Calculated properties

At the PBEsol level, MgCdZnTeSe₂ (space group Pm) shows a longitudinal acoustic velocity (polycrystalline average) of 3.801 km/s, a transverse acoustic velocity vT in polycrystalline form of 1.838 km/s and a Debye temperature (elastic) of 203.8 K.